{"formula": "potassium niobium bromide K2Nb3Br9", "sg": "C2/m, monoclinic", "xc": "r2SCAN+rVV10", "mass density [g/cm^3]": 4.42, "energy relative to the most stable decomposition products [meV/atom]": -7, "cohesive energy (E_coh) [eV per atom]": 3.88}
{"formula": "nickel platinum gallium arsenide Ni4PtGaAs", "sg": "P4/mmm, tetragonal", "xc": "DFT-PBEsol", "mass density [g/cm^3]": 10.84, "density of states at the Fermi energy [per eV per atom]": 0.15}
{"formula": "mercury fluoride HgF2", "sg": "P4/nmm, tetragonal", "xc": "r2SCAN+D4", "mass density [g/cm^3]": 9.89}
{"formula": "ordered CuBr0.5Cl0.5", "sg": "P-4m2, tetragonal", "xc": "r2SCAN+D4", "mass density [g/cm^3]": 4.90, "energy relative to the most stable decomposition products [meV/atom]": 56}
{"formula": "GeNaO5Sb", "sg": "C2/c, monoclinic", "xc": "DFT (r2SCAN)", "mass density [g/cm^3]": 5.00, "energy relative to the most stable decomposition products [meV/atom]": -18, "cohesive energy (E_coh) [eV per atom]": 4.53}
{"formula": "lithium mercury sulfide LiHgS", "sg": "I4/mmm, tetragonal", "xc": "vdW-DF-cx", "mass density [g/cm^3]": 4.36, "energy relative to the most stable decomposition products [meV/atom]": 120}
{"formula": "infinite-layer FeO2Sr", "xc": "r2SCAN+rVV10", "mass density [g/cm^3]": 5.37, "energy relative to the most stable decomposition products [meV/atom]": 72, "cohesive energy (E_coh) [eV per atom]": 5.43}
{"formula": "mercury oxide HgO", "sg": "P6_3mc, hexagonal", "xc": "optB86b-vdW", "mass density [g/cm^3]": 10.22, "energy relative to the most stable decomposition products [meV/atom]": 152, "density of states at the Fermi energy [per eV per atom]": 0.06, "measured": "HgO (Pnma): density 11.14 g/cm³ (293 K, red form)"}
{"formula": "Y2O2S", "sg": "P63/mmc", "xc": "rev-vdW-DF2", "mass density [g/cm^3]": 4.89, "energy relative to the most stable decomposition products [meV/atom]": 11, "measured": "Y2O2S (P-3m1): density 4.9 g/cm³ (Tb-activated phosphor)"}
{"formula": "NaNbSi2O7·3H2O", "sg": "P1, triclinic", "xc": "DFT (r2SCAN)", "mass density [g/cm^3]": 2.86, "energy relative to the most stable decomposition products [meV/atom]": 32, "cohesive energy (E_coh) [eV per atom]": 4.99}
{"formula": "lithium thulium copper oxide Li3TmCuO4", "sg": "P-1, triclinic", "xc": "DFT-PBEsol", "mass density [g/cm^3]": 5.73}
{"formula": "GeMo2Te5", "sg": "P3m1, trigonal", "xc": "rev-vdW-DF2", "mass density [g/cm^3]": 7.05, "energy relative to the most stable decomposition products [meV/atom]": 69, "density of states at the Fermi energy [per eV per atom]": 0.05}
{"formula": "K-Hg-Pb compound KHgPb", "sg": "P6_3/mmc, hexagonal", "xc": "DFT (r2SCAN)", "mass density [g/cm^3]": 7.69, "cohesive energy (E_coh) [eV per atom]": 1.58, "density of states at the Fermi energy [per eV per atom]": 0.454}
{"formula": "MoB2", "sg": "P63/mmc", "xc": "DFT (r2SCAN)", "mass density [g/cm^3]": 6.81, "energy relative to the most stable decomposition products [meV/atom]": 104, "density of states at the Fermi energy [per eV per atom]": 0.17, "measured": "MoB2 (phase not stated): density 7.8 g/cm³"}
{"formula": "calcium palladium oxide Ca3PdO4", "sg": "Cmmm, orthorhombic", "xc": "r2SCAN+rVV10", "mass density [g/cm^3]": 4.50, "energy relative to the most stable decomposition products [meV/atom]": 77, "cohesive energy (E_coh) [eV per atom]": 5.38}
{"formula": "Ba2ZrNb4O9", "sg": "P4/mmm", "xc": "DFT (r2SCAN)", "mass density [g/cm^3]": 6.69, "energy relative to the most stable decomposition products [meV/atom]": 2, "cohesive energy (E_coh) [eV per atom]": 6.77, "density of states at the Fermi energy [per eV per atom]": 0.16}